Computed values

When high-temperature BaSiO3 is calculated with HSE06, with r2SCAN's spin-orbit correction, the theoretical band gap in the photodiode is 6.37 eV.
When Nb5GaB2 (I4/mcm) is calculated with r²SCAN, the shear modulus is 135 GPa and the Young's modulus is 333 GPa.
When Sr2Ga2TaSbO10 (10-2) (P-1) is calculated with r²SCAN, the surface energy is 1.3 J/m².
We ran HSE on Cs2SnTe4 (Pnma) and found that its theoretical band gap is 1.2 eV.
When RbSb (P212121) (temperature: 600, carriers: holes, doping: 19) is calculated with r²SCAN, the ratio of the best axis's peak power factor with holes at 600 K by AMSET to the worst axis's at that doping is 24.5, the peak figure of merit with holes at 600 K for an assumed lattice is 0.19, the holes' deformation potential is 0.9 eV, the electronic permittivity, as AMSET was given it is 6.9, the static permittivity, as AMSET was given it is 10.5 and the polar phonon's effective energy is 9 meV.
When telluronevskite (Bi3TeSe2) (P-3m1) is calculated with r2SCAN+D4, with independent particles, the film's extinction coefficient k at 193 nm is 1.23 and the film's refractive index n at 193 nm is 0.81.
We ran linear response in r2SCAN on Dy3CS2 (Immm) and found that its electron-phonon coupling λ in r2SCAN, with any correction for spin-orbit coupling is 0.40.
We ran HSE on Zr2SnO6 (P-31m) and found that its theoretical least direct gap is 4.40 eV.
When Ti3NbC (001) (C2/m) is calculated with r²SCAN, the surface energy is 2.2 J/m².
We ran r²SCAN on RuIr2 (P-3m1) and found that its bulk modulus is 365 GPa.
We ran strained cells' stresses (r2SCAN+rVV10) on Bi4MgTe7 (P-3m1) and found that its longitudinal modulus, as AMSET was given it is 56 GPa.
We ran r2SCAN+rVV10 on Ba8Bi4O3 (C2) and found that its net moment is 0.1 μB per atom.
When Mg2CdZnSe4 (110) (I-42m) is calculated with r²SCAN, the surface energy is 0.5 J/m².
We ran r²SCAN on ScRu4Ga3 (Im-3m) and found that its bulk modulus is 205 GPa.
We ran r²SCAN on K2Ga3 (102) (I4/mmm) (remark: perhaps lowered by a distortion) and found that its surface energy is 0.4 J/m².
We ran r2SCAN+U on YCr(BO3)2 (R-3) and found that its Debye mean of the sound speeds is 4.70 km/s, its highest sound speed in any direction is 9.44 km/s, its lowest sound speed in any direction is 3.38 km/s, its acoustic impedance of a polycrystal is 34.4 MRayl and its least lattice thermal conductivity at 300 K by Cahill's model is 1.46 W/(m K).